largely disordered Al$_3$Os/Al$_2$O$_3$ interface | r²SCAN (remark: a learned potential made the glass; this method failed its lab check) | gate electrode EWF: 3.883 eV